When a Zn atom (bonded to 4 O; 3.60 Å from the defect) at an O vacancy holding two H (charge +2; as one H on metal and a hydroxyl; the missing O was bonded to 2 In and 2 Zn; nearest metals In at 1.9 Å, In at 2.1 Å, Zn at 2.4 Å, Zn at 3.1 Å and Ga at 3.6 Å) in InGaZnO4 (amorphous, low density, 5.53 g/cm³) is calculated with r²SCAN (remark: such values missed their lab check; a learned potential made the glass), the ⁶⁷Zn quadrupolar coupling constant C_Q is 34.9 MHz and the quadrupolar asymmetry parameter η_Q is 0.29.